* MoSSe in P3m1: DFT-LDA (remark: doubtful: it includes the strain energy of another functional's geometry) formation energy -0.90 eV atom⁻¹
* WTaS2Se2 in P3m1: PET-OMat-S (machine-learned potential) (remark: doubtful: it includes the strain energy of another functional's geometry) formation energy -0.77 eV atom⁻¹